- InGa6N7 in R3m: PET-OMAD-S (machine-learned potential) enthalpy of formation -0.49 eV atom⁻¹